First-principles data

Task: estimate the MACE-MPA-0 (machine-learned potential) result for MnCoNi6 (P4/mmm).
Answer: G_VRH 100.3 GPa, Young's modulus (Voigt–Reuss–Hill average) 256.7 GPa, C11 285.4 GPa, C12 152.9 GPa, C13 147.4 GPa and C33 284.2 GPa